{"formula": "clean monoclinic HfO2(-111) slab", "case": "surface Hf atom (bonded to 6 O, and to O of the adsorbate; 1.0 Å below the adsorbate-free surface's top heavy atom; one of 2 alike) beside intact adsorbed acetylacetone (enol), coverage 0.76 per nm²", "xc": "r²SCAN on r²SCAN+rVV10 geometries", "remark": "at best metastable, as a reacted form is lower", "atoms-in-molecules (AIM) charge on Hf in the ground state [e]": 2.66, "final-state partial charge on Hf from Bader analysis, including the charge of the core hole [e]": 2.79, "initial-state ΔBE(Hf 4f7/2) range across like atoms (max − min) [eV]": 0.21}